{"formula": "the reaction MoCp2Cl2* + H* → MoCpCl2* + CpH* on Mo(110) precovered with 11.4 H per nm²", "case": "1.75 nm² cell", "xc": "r2SCAN+rVV10//rev-vdW-DF2", "remark": "the same calculation in rev-vdW-DF2 missed its lab check on clean surfaces' barriers; the clean surface was searched harder than the layer; only an estimate, as no saddle converged; it binds differently on the clean surface; the clean surface's cell may differ in width; the clean surface's value is doubtful", "transition-state destabilization relative to the clean surface, both energies referenced to the gas (positive = less stable) [eV]": 1.04}